PBEsol predicts that MgHgZnSe3 [Cm] has a hole effective mass m_h* harmonically averaged over directions of 0.211 mₑ, a G_H of 17.82 GPa, a Hill-averaged Young's modulus of 48.12 GPa, a Hill-averaged Poisson ratio of 0.350 and a speed of sound (longitudinal, polycrystalline) of 3.685 km s⁻¹. r2SCAN+D3(BJ) gives Zr2SnS3Se3 [P3m1] an effective mass of electrons of 0.47 mₑ. PBEsol gives VMo2Mn [F-43m] a B_0 of 264 GPa. optB88-vdW predicts that Li2TiF6 [P-31m] has a hole effective mass m_h* harmonically averaged over directions of 2.167 mₑ. PBEsol predicts that Al7P4As3 [R3m] has a B_0 of 80 GPa. MACE-MPA-0+D3(BJ) (machine-learned potential) predicts that In2IClBr4 [P1] has a mean atomic volume of 32.5 Å³ per atom. r²SCAN gives Sr2CrNbO6 [C2/m] (+2% uniaxial strain along [010]) (remark: not the ground state) a wavenumber of the lowest-lying optical phonon at the Brillouin zone centre (negative if imaginary) of -39.66 cm-1. evGW0@r2SCAN predicts that K4CdP2 [R-3m] has a calculated band gap E_g of 2.10 eV. r²SCAN predicts that Cd2GeS4 [I-4] has a wavenumber of the lowest-lying optical phonon at the Brillouin zone centre (negative if imaginary) of 63.97 cm-1. r²SCAN gives lithium tetraselenophosphate [I-42m] a hole effective mass m_h* harmonically averaged over directions of 1.047 mₑ. HSE06 predicts that CdGa4P4S [R3m] (remark: doubtful: it includes the strain energy of another functional's geometry) has a ΔE_f of -0.55 eV/atom. PET-OMAD-S (machine-learned potential) predicts that TaMoN2 [P321] has a B_0 of 310 GPa. MVS predicts that MnHfF6 [R-3] (on the lattice of MnTiF6) has a magnetic moment of 0.62 μB/atom. HSE06 gives CdAlSbSe [R3m] (-3% biaxial strain in the (0001) plane) (remark: without LO-TO splitting) a highest-frequency Γ mode without LO–TO splitting of 355 cm-1. r²SCAN predicts that PdGaO2 [P63/mmc] has a ΔE_f of -1.43 eV/atom. HSE06+D3(BJ) predicts that Sr2H4Se3S [Cm] has a calculated band gap E_g of 3.86 eV. r²SCAN predicts that InGaAl2N4 [Amm2] has a ΔE_f of -0.96 eV/atom. r²SCAN gives vanadium nitride [I4/mmm] (on the lattice of FeN) a density of electronic states g(E) within roughly 0.4 eV on either side of the Fermi level of 0.888 states/eV per atom and a frequency of the highest optical mode at Γ in the computed cell of 553.0 cm-1. HSE03 gives Cu2Zn3 [P-3m1] (on the lattice of Cu2Al3) a density of electronic states g(E) within roughly 0.2 eV on either side of the Fermi level of 0.324 states/eV per atom. SOGGA11 gives V3B4 [Immm] a density of electronic states g(E) within roughly 0.2 eV on either side of the Fermi level of 0.471 states/eV per atom. optB88-vdW+SOC gives ScCoPtAg [Pmmm] a density of electronic states g(E) within roughly 0.4 eV on either side of the Fermi level of 0.814 states/eV per atom, a largest local spin magnetic moment μ_spin of 0.924 μB and a magnitude of the largest atomic orbital magnetic moment of 0.042 μB. PBEsol gives Ti4InC2As [P-6m2] a wavenumber of the lowest-lying optical phonon at the Brillouin zone centre (negative if imaginary) of 78.00 cm-1, a basal-plane resistivity due to electron-phonon scattering at 300 K of 29.21 μΩ·cm, a phonon contribution to the c-axis resistivity at 300 K of 58.18 μΩ·cm, an electron-phonon coupling constant λ of 0.559 and a conduction-electron mean free path at 300 K of 5.208 nm. HSE06 gives TlSbTeO6 [P312] a calculated band gap E_g of 3.30 eV. PBEsol predicts that MgTiRuIr [F-43m] has a mean atomic volume of 14.3 Å³ per atom.